First-principles data

MgCuS2 (P3m1, no. 156) was studied in r²SCAN, where its volume equals 20.0 Å³/atom.

Within r²SCAN+rVV10, carbon substituting for oxygen (6-fold site) in SrCu2O3 (Cmmm, no. 65) (8.33% C-doped) is found to have a density of states N(E) averaged over approximately EF ± 0.4 eV of 0.416 states/eV per atom.

Within r²SCAN+rVV10, the (010) surface of Ag2GeSSe2 (Cmc21) (7.1 Å film) is found to have an electron affinity of 4.32 eV.

Bi substituting for S in MgCdSSe (Pmc21) (1 in 8) was studied in SCAN+rVV10, where its calculated width of the largest electronic gap close to EF equals 0.793 eV and its calculated energy of the lowest unoccupied state relative to the highest occupied state equals 0.330 eV.

Within rMS-RPBEl, a neutral vacant fluorine site in CoS2O6F2 (P-3, no. 147) (relative to the pure elements, supercell of 33 atoms) (remark: doubtful: it includes the strain energy of another functional's geometry) is found to have a formation energy E_f of 3.26 eV.

Zn substituting for Al in Al6Ge5 (R-3c) (1 in 24) was studied in GGA-PBEsol, where its ΔE_sub equals 0.34 eV.

A (100) slab of Ti6CN3 (P21/m, no. 11) (film 8.0 angstroms in thickness) was studied in rVV10 (remark: doubtful: it includes the strain energy of another functional's geometry), where its specific surface energy equals 2.60 J m⁻².

Within HSE, niobium substituting for zirconium in Zr2WGe2 (P4/mbm, no. 127) (1 of 12 replaced) is found to have a density of states N(E) averaged over approximately EF ± 0.4 eV of 0.284 states/eV per atom.